Simulation summary

* transition state in the aqueous cleavage of the Zr-O bond of Zr(OSiH3)2(OH)-OSiH3 (a cluster model of a silicate of Zr) by acid hydrolysis with H3O⁺, 3 further explicit waters, etchant at 1 mol/L, hydrolysis; at this point: Zr-O breaks: ωB97M-V/SMD//B3LYP-D4 Zr–O(leaving group) Wiberg bond index 0.07, intrinsic atomic orbital partial charge on the central zirconium atom 1.74 e, IAO charge q(O) of the leaving atom -0.88 e
* initial intermediate in aqueous-phase Zr–O bond breaking by HF2⁻ in the Zr(OH)3–OZr(OH)3 cluster model of ZrO2, 4 further explicit waters, etchant at 1 mol/L, a path on which the metal first binds the new group; at this point: with the bond whole and a new group other than water on the metal: ωB97M-V/SMD//B3LYP-D4 Zr–O(leaving group) Wiberg bond index 0.40, intrinsic atomic orbital partial charge on the central zirconium atom 1.74 e, IAO charge q(O) of the leaving atom -0.82 e, Wiberg bond order of the new Zr–F bond 0.59